compound & space group & system & theory & result \\
\hline
aluminium niobate (AlNbO4) & Cmmm & biaxial ε_∥ = -1%, (100) plane & DD-r²SCANH & calculated smallest direct gap 3.590 eV \\
TaMn3Ge2C2 & P3m1 & - & PBEsol & elastic constant C13 161.8 GPa; elastic constant C33 303.1 GPa; elastic constant C44 121.5 GPa; largest spin moment on one atom 1.727 μB; Poisson's ratio (Hill average) 0.302; longitudinal speed of sound in a polycrystal 5.923 km/s \\